Simulation summary

cubic BaTiO3 (Pm-3m), started as Pmmm by LDA => energy per atom referenced to the Pm-3m structure 0.00 meV per atom
ScIn2AlO6 (R3, #146) by PBE => lattice parameter a 5.328 Å, lattice parameter c 14.17 Å, density ρ 5.686 g/cm3, average nearest-neighbor distance ⟨d_NN⟩ 2.005 Å
TaWMoAl (F-43m) by PBE => elastic stiffness constant C44 98.35 GPa, intraband plasma frequency ω_p (isotropic average) 5.324 eV, mean ρ_0 × λ over crystal directions 6.984 10⁻¹⁶ Ω m², Poisson's ratio (Hill) 0.424
defect chalcopyrite CdGa2Te4 (I-4) by HSE06@PBE => calculated lowest direct bandgap 1.667 eV
Ta2NbSbO10 (Pm) by PET-OMAD-S (machine-learned potential) => mean atomic volume 13.8 Å3/atom
WMoO6 (P4/mmm), at 7.5 GPa by PBE => change in cell volume -3.154 %
AlBNAs (P-6m2, #187) by LDA (remark: without LO-TO splitting) => top zone-centre optical mode 970 1/cm
TiMoHf2 (Fm-3m, #225) by PBE => mean atomic volume 19.2 Å3/atom
ZrWN2 (P4/mmm, #123), under an applied pressure of 3 GPa by PBEsol => mean atomic volume 10.7 Å3/atom
WMoSeTe2S (P3m1, #156), biaxially strained by +0.5% in the (0001) plane by PBEsol => calculated electronic band gap 0.43 eV
Cs2MnS2 (Ibam, #72) by PBE => largest S–ligand distance in the first coordination shell 2.453 Å
SnPtS4 (Imma), +3% shear strain between [100] and [010] by PBEsol => m_h* (harmonic average over directions) 0.659 m_0, E_strain 1.252 meV per atom, shear stress 0.612 GPa
Ag2CrGeO5 (P4/nmm, #129) by PBE+U => lattice parameter a 6.783 Å, lattice parameter c 5.310 Å
Pb2ZrSnO6 (P4/mmm) by r2SCAN => mean atomic volume 14.0 Å3/atom
Al4N3F3 (C2, #5) by r2SCAN => m_h* (harmonic average over directions) 2.024 m_0
Na2HCl (R-3m, #166) by PET-MAD-S 1.6 (machine-learned potential) (remark: without LO-TO splitting) => top zone-centre optical mode 656 1/cm